Calculated properties

We ran HSE on IrRhPt10 in I4/mmm (at 1.5 GPa) and found that its electronic density of states near the Fermi level (within about 0.4 eV) is 1.103 states/eV per atom. We ran rVV10 on W2Nb2Te5Se3 in Pm and found that its electronic density of states near the Fermi level (within about 0.4 eV) is 0.495 states/eV per atom. When V$_{3}$Zn$_{6}$Al$_{2}$Ga in C2/m (at 4 GPa) is calculated with GGA-PBEsol, the electronic density of states near the Fermi level (within about 0.4 eV) is 0.388 states/eV per atom. When rhombohedral Ir$_{3}$Te$_{8}$ is calculated with mBEEF, the electronic density of states near the Fermi level (within about 0.4 eV) is 0.304 states/eV per atom. When RhAl in R$\bar{3}$m is calculated with LDA, the electronic density of states near the Fermi level (within about 0.4 eV) is 0.344 states/eV per atom. When NiP$_{2}$ in P2$_{1}$/c is calculated with LDA, the electronic density of states near the Fermi level (within about 0.4 eV) is 0.208 states/eV per atom. When Ta$_{6}$CN$_{5}$ in P$\bar{3}$1m is calculated with rSCAN, the electronic density of states near the Fermi level (within about 0.4 eV) is 0.255 states/eV per atom. When Nb3WS8 in C2/m is calculated with vdW-DF3-opt2, the electronic density of states near the Fermi level (within about 0.4 eV) is 0.501 states/eV per atom.